DFT results

We ran PET-OMat-S (machine-learned potential) on Sr2CuPd3P4 in P-4m2 (+3% biaxial strain in the (001) plane) and found that its energy relative to the unstrained cell is 11.78 meV/atom and its mean in-plane stress, positive in tension is 3.328 GPa.
We ran DFT-PBEsol on In₂Si₂O₇ in Fd3̄m, #227 ((001) biaxial strain, ε = -1%) and found that its energy relative to the unstrained cell is 3.203 meV/atom and its mean in-plane stress, positive in tension is -5.014 GPa.
We ran SevenNet-0 (machine-learned potential) on cubic Mg₂Ge (+2% [001] uniaxial strain, lateral dimensions fixed) and found that its energy relative to the unstrained cell is 2.109 meV/atom and its uniaxial stress, positive in tension is 1.534 GPa.
We ran vdW-DF-C09 on Ge₂Te₅ in C2/m, #12 (shear strain of +5.4% between the [100] and [010] directions) and found that its energy relative to the unstrained cell is 6.078 meV/atom and its shear stress is 1.156 GPa.
We ran PET-OMat-S+D3(BJ) (machine-learned potential) on high quartz (SiO₂) (uniaxially strained by -1.6% along [0001]) and found that its energy relative to the unstrained cell is 1.091 meV/atom and its uniaxial stress, positive in tension is -1.549 GPa.
We ran PET-OMat-S (machine-learned potential) on K₂TiN₂ in P3̄m1, #164 ((0001) biaxial strain, ε = -1.2%) and found that its energy relative to the unstrained cell is 3.049 meV/atom and its mean in-plane stress, positive in tension is -2.186 GPa.
When Co₅Ir in P4/mmm, #123 ((001) biaxial strain, ε = -1%) is calculated with MACE-MPA-0 (machine-learned potential), the energy relative to the unstrained cell is 2.086 meV/atom and the mean in-plane stress, positive in tension is -2.996 GPa.
We ran PET-MAD-S 1.6 (machine-learned potential) on Y₄Ir₇Pb₆ in Im3̄m, #229 (uniaxially strained by +1% along [001]) and found that its energy relative to the unstrained cell is 1.028 meV/atom and its uniaxial stress, positive in tension is 1.643 GPa.